DFT results

compound & symmetry & system & theory & remark & result \\
\hline
a single Zr adatom at an A step (with a square microfacet) of Pt(111) & - & - & DFT-PBEsol & the same calculation in r2SCAN+rVV10 missed its lab check on metal adatoms; the adatom is metastable, as it's lower once it enters or rearranges the surface & adatom binding energy at the foot of the step, relative to the free atom (negative if bound) -9.986 eV \\
bare α-quartz SiO$_{2}$(0001) with surface bonds closed into ≡Si–O–Si≡ bridges & - & one impact of a neutral 50 eV Ar atom, incident along the normal, on a line that passes 1.66 Å from O at the top and 1.59 Å from O 0.2 Å below the top, slab at 0 K, depths below the host's highest atom, negative above it & r²SCAN molecular dynamics & one trajectory, not a mean & projectile nearest-neighbour distance after 549.8 fs 2.53 Å \\
amorphous Ga-Zn mixed oxide with a molar Ga-to-Zn ratio of 1:1 & - & O atom (bonded to 1 Ga and 3 Zn; 2.90 Å from the defect) at interstitial H (charge -1; as a hydroxyl; nearest metals Ga at 2.4 Å, Zn at 2.5 Å, Zn at 2.5 Å, Ga at 2.8 Å and Ga at 3.0 Å) & HSE06 on r²SCAN geometries & such values missed their lab check; a learned potential made the glass; metals trap two of the electrons; the sign means little, as η is near 1 & C_Q (e²qQ/h) of ¹⁷O -2.33 MHz \\
GaAs(100)-(2×2) terminated by As dimers each carrying one H & - & etch step *AsH + HI(g) → I (on 2 Ga) + *AsH-H (HI splitting its H-I bond), 1.28 nm² cell & transition-state theory on RPBE//r²SCAN+rVV10 & not checked against measurements & log10 of the gas-surface reaction rate per open site in s⁻¹ at 1 Torr and 25 °C, gas phase as the initial state -9.9; log10 of the gas-surface reaction rate per open site in s⁻¹ at 1 Torr and 250 °C, gas phase as the initial state -4.5; log10 of the gas-surface reaction rate per open site in s⁻¹ at 1 Torr and 600 °C, gas phase as the initial state -1.5 \\
OH* → H* + O* on Si-terminated Mo$_{3}$Si(110) with 17.7 Si/nm² preadsorbed & - & 1.35 nm² cell & harmonic transition-state theory on r²SCAN+rVV10//rev-vdW-DF2 & the same calculation in rev-vdW-DF2 missed its lab check on clean surfaces' barriers; the surface itself rearranges; the layer rearranges into a lower form than its reference; the search may have missed a lower arrangement of the layer; the barrier may be too low, as DFT didn't follow the whole path & log10(k$_{rev}$/s⁻¹) at 300 °C, per site at unit coverages -2.4 \\
unsupported 6-cation-layer Hf$_{0.5}$Zr$_{0.5}$O$_{2}$ (100) slab cleaved from the antipolar Pbca phase & - & indexed on a 10.0 × 5.2 × 5.1 Å cell, Hf and Zr in alternate planes, with 2 NH3 taken up on each face per 27 Å² cell & r²SCAN+rVV10 & not checked against measurements & effective coordination number (ECoN) of cation layer 1, counted from the surface (average of the two surfaces) 6.6; effective coordination number (ECoN) of cation layer 2, counted from the surface (average of the two surfaces) 6.8; effective coordination number (ECoN) of cation layer 3, counted from the surface (average of the two surfaces) 6.9 \\
clean Mo(110) & - & ordered monolayer of the carboxylic acid C8H8O2 (R-COOH → RCOO* + ½ H2, R = benzyl), 4.09 molecules per nm², 2 per cell & BEEF-vdW on rev-vdW-DF2 geometries & not checked against measurements & φ (uncoated substrate) 4.79 eV \\
amorphous In-Ga mixed oxide with a molar In-to-Ga ratio of 2:1 & - & O atom (bonded to 2 In and 1 Ga; 3.15 Å from the defect) at an O vacancy holding two H (charge +2; as one H on metal and a hydroxyl; the missing O was bonded to 1 In and 2 Ga; nearest metals Ga at 1.8 Å, Ga at 2.0 Å, In at 2.6 Å, In at 3.3 Å and In at 3.3 Å) & HSE06 on r²SCAN geometries & such values missed their lab check; a learned potential made the glass; includes a lasting rearrangement of the glass & C_Q (e²qQ/h) of ¹⁷O 5.44 MHz \\
α-gallium(III) nitride & - & Mg–Mg defect pair (Mg$_{\mathrm{Ga}}$–Mg$_{\mathrm{Ga}}$), charge -1, spin 1/2, about Cs symmetry, nucleus: Ga with 4 N at 1.92 to 1.97 Å, 4.53 Å from the atom with the most spin, mean of 2 alike & DFT-HSE06 & the isotropic part lacks core polarization & Fermi contact term for ⁶⁹Ga -12.1 MHz; b(⁶⁹Ga) (axial hf term, A∥ = a + 2b) 1.22 MHz \\
β-silicon nitride & P6$_{3}$/m & Ge–Ge defect pair (Ge$_{\mathrm{Si}}$–Ge$_{\mathrm{Si}}$), net spin 1 μB at charge -1 and 0 μB at charge -2, in a metastable form at charge -1 & HSE06 + one-dimensional multiphonon theory & it has rearranged away from the named sites; one charge is never the lowest (negative U); from an extrapolated curve; other routes probably dominate; such values missed their lab check badly, and real capture can be far faster & direct non-radiative multiphonon capture cross-section for holes at 300 K, defect initially in charge state -2 1.2e-21 cm²; direct non-radiative multiphonon capture cross-section for holes at 150 K, defect initially in charge state -2 4.6e-22 cm²; direct non-radiative multiphonon capture cross-section for holes at 450 K, defect initially in charge state -2 4.4e-21 cm²; hole capture coefficient C$_{p}$ at 300 K by direct multiphonon capture, initial charge state -2 1.4e-14 cm³/s; activation energy of the hole capture cross section near 300 K for charge state -2 0.06 eV \\
copper dialuminide (CuAl$_{2}$) & I4/mcm & brittle cleavage parallel to the (101) crystallographic plane, C16 structure, cut between atomic planes 1.20 Å apart, with Al outermost on both sides & DFT-r2SCAN & - & tensile stress across the cleavage plane when rigidly opened by 0.15 Å 9.33 GPa; tensile stress across the cleavage plane when rigidly opened by 0.3 Å 14.3 GPa; tensile stress across the cleavage plane when rigidly opened by 0.45 Å 16.6 GPa; tensile stress across the cleavage plane when rigidly opened by 0.55 Å 17.0 GPa; tensile stress across the cleavage plane when rigidly opened by 0.6 Å 16.9 GPa; tensile stress across the cleavage plane when rigidly opened by 0.8 Å 15.5 GPa \\
the reaction CH3* → CH2* + H* on Ni/Si-terminated NiSi(111) precovered with 5.2 CH3 per nm² & - & 1.16 nm² cell & RPBE//rev-vdW-DF2 & the layer rearranges into a higher form than its reference, and a lower one may exist & reverse activation energy relative to the separately adsorbed products 0.40 eV \\
amorphous In-Zn mixed oxide with a molar In-to-Zn ratio of 1:2 & - & O atom (bonded to 4 In; 3.83 Å from the defect) at an O vacancy with one H 2.9 Å away (charge -1; as H on metal; the missing O was bonded to 1 In and 3 Zn; the metals nearest to the vacant site are Zn at 1.5 Å, Zn at 1.6 Å, Zn at 1.9 Å, In at 2.7 Å and In at 2.9 Å) & HSE06 on r²SCAN geometries & such values missed their lab check; a learned potential made the glass; metals trap two of the electrons, and in HSE06 such forms are almost never as stable as charge +1 & C_Q (e²qQ/h) of ¹⁷O -0.81 MHz \\
cobalt aluminide (CoAl) & Pm$\bar{3}$m & bound Ar–vacancy pair, with the vacancy on the Co site,, Ar next to 8 Al and 6 Co & PBEsol on rescaled r²SCAN geometries & not checked against measurements; run without spin, though r2SCAN would give the crystal moments; the small cell strains the interstitial, raising its energy & binding energy of interstitial argon to the vacancy excluding ZPE (positive for attraction) 5.09 eV; Ar–vacancy binding energy (relative to interstitial Ar, positive for attraction, with r2SCAN ZPE correction) 5.12 eV \\
diamond (carbon) & - & divacancy (V2) (v$_{\mathrm{C}}$–v$_{\mathrm{C}}$), charge -1, spin 1/2, about Cs symmetry, nucleus: C with 4 C at 1.54 to 1.55 Å, 2.46 Å from the atom with the most spin, mean of 4 alike & DFT-HSE06 & may be spin-contaminated & isotropic ¹³C hyperfine coupling constant 27.6 MHz; ¹³C anisotropic hyperfine parameter b (A∥ = a + 2b) 3.54 MHz; local spin population from Voronoi analysis 0.028 electrons; integrated s spin density inside the atomic PAW sphere 0.004 electrons; p-orbital spin population in the atom's PAW sphere 0.017 electrons \\
Pd2Si & P-62m & C migration by the interstitial mechanism & DFT-r2SCAN & not checked against measurements; one hop wasn't confirmed by a DFT saddle, so a barrier may be higher & migration barrier for 3D diffusion without ZPE correction 1.46 eV; activation barrier for 3D migration including zero-point vibrational energy 1.46 eV \\
bare θ-TaN(0001), ending in Ta & - & C atom (in C4H12NSi; bonded to 3 H and N; C-N 1.47 Å) of reacted SiMe2(NMe2)2 (split into C4H12NSi (on Ta) and C2H6N (on Ta)), coverage 1.12 per nm² & RPBE ΔSCF on r²SCAN+rVV10 geometries & not checked against measurements; the surface is metastable, as it has a lower form; other products may be lower & work-function-corrected C 1s BE shift (adsorbate-free surface Φ added) relative to C bonded to 3 H and N in gas-phase Me2Si(NMe2)2 -0.47 eV \\
Si dangling bond with C, C, N back bonds plus an extra O, near the interface of nitrided SiO$_{2}$ and 4H-SiC(11$\bar{2}$0) & - & 0.7 Å into the 4H-SiC from interface 2 & DFT-HSE06 & one site in one model; shallow levels aren't counted; a lower structure may be missing & equilibrium charge state for E$_{F}$ = E$_{VBM}$ of 4H-SiC 0.00 e; equilibrium defect charge with E$_{F}$ aligned to the bottom of the conduction band of 4H-SiC -1 e \\
a single Ag adatom on monolayer MoS2 under 1.5% of biaxial tension & - & - & r²SCAN+rVV10 & this method missed its lab check on barriers & ΔE$_{hop}$, easy direction 0.073 eV \\
anatase titania & - & Ti-site Mg (Mg$_{\mathrm{Ti}}$), net spin 1 μB at charge +1 and 0 μB at charge 0 & HISS & the same atoms are lower as another defect; such values missed their lab check & E(q = +1, R$_{eq}$ of q = 0) − E(q = +1, R$_{eq}$ of q = +1) 1.62 eV; Huang–Rhys factor for lattice relaxation after the charge-state change 0 → +1, evaluated in charge state +1 36; effective vibrational energy ħΩ of the charge +1 state along the +1/0 configuration coordinate 40 meV; E(q = 0, R$_{eq}$ of q = +1) − E(q = 0, R$_{eq}$ of q = 0) 1.75 eV; Huang–Rhys factor for lattice relaxation after the charge-state change +1 → 0, evaluated in charge state 0 36; effective vibrational energy ħΩ of the charge 0 state along the +1/0 configuration coordinate 45 meV \\
a bilayer of GaSe-type Ga2SSe (Se-Ga-Ga-S from the bottom) on SnS2 in AbC BccB stacking & - & sites lettered from the bottom, anions in capitals, strained to a common lattice & HSE06-D3(BJ) on r²SCAN+rVV10 geometries & not checked against measurements & electrostatic potential offset between vacuum plateaus (top minus bottom) -175.4 mV \\
wurtzite AlN with 25% Sr and 25% Ge on the cation sublattice & - & stress-free, one quasi-random Al24Sr12Ge12N48 cell & r²SCAN+rVV10 & - & cell volume divided by the number of cation sites 25.41 Å^3; unit-cell c/a ratio 1.573; average internal parameter u 0.3877 \\
SiH$_{2}$I adsorbed on Ni-terminated δ-Ni$_{2}$Si(100) (axes b < a < c) precovered with 5.7 Cl per nm² & - & 1.05 nm² cell & rev-vdW-DF2 & - & nearest-neighbour Si_ads–Ni_surf distance 2.29 Å; nearest-neighbour I_ads–Ni_surf distance 2.52 Å; d_Si–H of the adsorbed species 1.49 Å; d_Si–I of the adsorbed species 2.64 Å \\
the reaction SiCl4* → SiCl3* + Cl* on Ru/Si-terminated CsCl-type RuSi(110) precovered with 16.5 Ru per nm² & - & 0.97 nm² cell & harmonic transition-state theory on rev-vdW-DF2 & this method missed its lab check on clean surfaces' barriers; the program warned about an electronic state; the saddle is mainly another motion than the bond's breaking; may be too fast, as any rise to the separated fragments isn't counted; DFT didn't follow the whole path; further bonds break past the saddle & log10 k$_{fwd}$ (s⁻¹) at 200 °C 11.6; log10 k$_{fwd}$ (s⁻¹) at 300 °C 11.8; log10 k$_{fwd}$ (s⁻¹) at 400 °C 11.8; log10 of the reactive sticking probability at 300 °C 0.0 \\